Ta2ReS4Se2 in P3m1; HSE06+D3(BJ) (remark: doubtful); enthalpy of formation -0.92 eV/atom